Simulation summary

| Crystal | Space group | System | Method | Remark | Density of states N(E) averaged over approximately EF ± 0.4 eV [states/eV per atom] |
|---|---|---|---|---|---|
| PdSe2 | Pa-3 | I substituting for Se, 1 in 16 | DFT (PBEsol) | - | 0.546 |
| C15 CaAl2 | Fd-3m | Ga substituting for Al, 1 in 16 | r2SCAN meta-GGA | - | 0.468 |
| ordered Hf0.8Zr0.2N | C2/m | - | DFT (PBE) | - | 0.303 |
| MgScGe2 | Amm2 | - | SCAN | - | 0.431 |
| TiNb4AlC2 | P-6m2 | - | DFT-LDA | - | 0.696 |
| PtPdSi2 | P21/m | As atom occupying a Si lattice site (site 1 of 2), biaxially strained by -3% in the ordered crystal's own (010) plane, 1 out of 16 | DFT (PBE) | - | 0.250 |
| MgSiAs2 | R-3m | - | vdW-DF-C09 | - | 0.371 |
| hexagonal close-packed Al | - | neutral interstitial H atom, 48-atom supercell | DFT (PBEsol) | doubtful | 0.438 |